Calculated properties

| Crystal | Symmetry | Theory | Calculated band gap [eV] |
|---|---|---|---|
| monoclinic TlMgF5 | C2/c | HSE | 5.24 |
| monoclinic NaTl2CeBr6 | P21/c | r2SCAN+U | 2.13 |
| monoclinic Sc3ZrS4 | P2/c | r²SCAN | 0.00 |
| monoclinic MnF3·3H2O | P21/c | r2SCAN+U+rVV10 | 1.65 |
| MoNiAs2 | P63/mmc | HSE | 0.00 |
| monoclinic TiP3O9 | Cc | HSE | 3.11 |
| orthorhombic MnTa3Se8 | Imm2 | HSE | 0.00 |
| β-HfNBr | - | HSE | 2.79 |
| Sr3CaTi4O12 | C2 | r²SCAN | 2.52 |
| hexagonal MnInO3 | P63cm | HSE | 2.47 |
| monoclinic C18H18OSi | P21 | HSE | 3.97 |
| cubic Ti7VN8 | Fm-3m | HSE | 0.00 |
| C10H10N4 | P-1 | HSE | 3.67 |
| triclinic Ba2InSe4 | P-1 | HSE | 1.99 |
| Ti6RhPd5 | Immm | r²SCAN | 0.00 |
| triclinic Hf15SiO32 | P1 | HSE | 5.80 |
| WMo2Te4Se2 | P-6m2 | r2SCAN+rVV10 | 0.62 |
| InZrF5 | P21/c | HSE | 4.19 |
| tetragonal Na2BaTiSe4 | I-42m | r2SCAN+rVV10 | 1.87 |
| CuHgF3 | P-1 | HSE | 3.54 |
| Cs3Tl3GeBr8 | R-3m | HSE | 3.77 |
| Y2MnInC | P4/mmm | r²SCAN | 0.00 |
| orthorhombic Al5As2PSe3 | Pmm2 | HSE | 1.95 |
| rhombohedral Ba3Te2O9 | R-3c | HSE | 4.51 |
| Li2SnSe3 | Cc | GW (G0W0 from r2SCAN) | 2.83 |
| Ba6RhPd2 | Pnnm | r²SCAN | 0.00 |
| monoclinic BaY(PO4)2 | C2/m | HSE | 1.83 |
| rhombohedral Zr2(PO4)3 | R-3c | HSE | 0.00 |
| NbFeAs | F-43m | HSE | 1.35 |
| rhombohedral KLi3B4O8 | R-3 | HSE | 7.11 |
| trigonal Nb3W2Mo4 | P-3m1 | r²SCAN | 0.00 |
| monoclinic C6H8NO3P | P21 | HSE | 5.08 |